| Formula | Space group | System | Functional | Result |
|---|---|---|---|---|
| CdInF$_5$ (cadmium indium fluoride) | C2/c, monoclinic | (1 1 $\bar{2}$) surface | r2SCAN meta-GGA | surface formation energy 0.39 J m⁻² |
| Co-Ni compound CoNi | Pmma, orthorhombic | - | r2SCAN meta-GGA | average vacancy-set energy 1.77 eV |